First-principles data

- underdense amorphous InGaZnO₄ of density 5.24 g/cm³, Ga atom (bonded to 4 O; 3.15 Å from the defect) at an O vacancy holding one H (charge -1; as H on metal; the missing O was bonded to 2 In and 1 Ga; nearest metals Ga at 1.8 Å, In at 2.2 Å, In at 2.5 Å, Ga at 3.2 Å and In at 3.5 Å): HSE06 on r²SCAN geometries (remark: such values missed their lab check; a learned potential made the glass; metals trap two of the electrons, and in HSE06 such forms are almost never as stable as charge +1; includes a lasting rearrangement of the glass) ⁷¹Ga NMR quadrupolar coupling parameter C_Q -18.0 MHz
- amorphous Ga2O3, Ga atom (bonded to 5 O; 2.84 Å from the defect) at interstitial H (charge +1; as a hydroxyl; nearest metals Ga at 2.3 Å, Ga at 2.3 Å, Ga at 2.8 Å, Ga at 2.8 Å and Ga at 3.2 Å): r2SCAN meta-GGA (remark: such values missed their lab check; a learned potential made the glass) ⁷¹Ga NMR quadrupolar coupling parameter C_Q -11.8 MHz, asymmetry parameter η of the electric field gradient tensor 0.66
- amorphous In-Ga oxide (In:Ga = 3:1), Ga atom (bonded to 4 O; 2.88 Å from the defect) at interstitial H (charge -1; as a hydroxyl; nearest metals In at 2.4 Å, In at 2.5 Å, In at 2.6 Å, Ga at 2.9 Å and In at 2.9 Å): r2SCAN meta-GGA (remark: such values missed their lab check; a learned potential made the glass; it may ionize in a larger cell; metals trap two of the electrons, and in HSE06 such forms are almost never as stable as charge +1) ⁷¹Ga NMR quadrupolar coupling parameter C_Q -15.9 MHz, asymmetry parameter η of the electric field gradient tensor 0.78
- amorphous In-Ga-Zn oxide (In:Ga:Zn = 1:3:6), Ga atom (bonded to 4 O; 2.53 Å from the defect) at interstitial H (charge -1; as H on metal; nearest metals Ga at 1.6 Å, Zn at 1.9 Å, Ga at 2.5 Å, Zn at 3.2 Å and Zn at 3.5 Å): HSE06 on r²SCAN geometries (remark: such values missed their lab check; a learned potential made the glass; usually not the lowest form at this charge) ⁷¹Ga NMR quadrupolar coupling parameter C_Q 13.0 MHz
- a-In–Ga–Zn–O with cation ratio In:Ga:Zn = 1:4:1, Ga atom (bonded to 4 O; 3.38 Å from the defect) at interstitial H (charge -1; as H on metal; nearest metals Ga at 1.6 Å, Zn at 2.5 Å, Ga at 2.7 Å, In at 2.9 Å and In at 3.3 Å): LAK on r²SCAN geometries (remark: such values missed their lab check; a learned potential made the glass; usually not the lowest form at this charge) ⁷¹Ga NMR quadrupolar coupling parameter C_Q 20.2 MHz
- a-InGaO (In:Ga = 2:1), Ga atom (bonded to 4 O; 3.44 Å from the defect) at an O vacancy holding one H (charge -1; as H on metal; the missing O was bonded to 2 In and 1 Ga; nearest metals In at 1.4 Å, In at 1.9 Å, Ga at 2.2 Å, In at 3.4 Å and In at 3.4 Å): LAK on r²SCAN geometries (remark: such values missed their lab check; a learned potential made the glass; metals trap two of the electrons, and in HSE06 such forms are almost never as stable as charge +1) ⁷¹Ga NMR quadrupolar coupling parameter C_Q -14.0 MHz
- a-In–Ga–Zn–O with cation ratio In:Ga:Zn = 2:1:1, Ga atom (bonded to 5 O at 1.90 to 2.02 Å), pristine, quenched model 4: r²SCAN with semicore states (remark: such values missed their lab check; a learned potential made the glass) ⁷¹Ga NMR quadrupolar coupling parameter C_Q 12.2 MHz
- amorphous In-Ga-Zn oxide (In:Ga:Zn = 3:2:1), Ga atom (bonded to 4 O at 1.84 to 1.89 Å), defect-free, quenched sample 1: r²SCAN with semicore states (remark: such values missed their lab check; a learned potential made the glass) ⁷¹Ga NMR quadrupolar coupling parameter C_Q 21.8 MHz